Calculated properties

| compound | symmetry | case | theory | result |
|---|---|---|---|---|
| ordered In0.5Ga0.5Se | P-6m2, No. 187 | -0.8% biaxial strain in the (0001) plane | PBE+D3(BJ) | calculated minimum direct energy gap 0.621 eV |
| ordered In0.25Ga0.75P | R3m, No. 160 | +3% biaxial strain in the (0001) plane, other dimensions held | DFT (PBEsol) | ⟨dNN⟩ 2.401 Å; shortest Ga–X distance (X in the first shell) 2.367 Å; distance from Ga to its farthest first-shell neighbor 2.445 Å |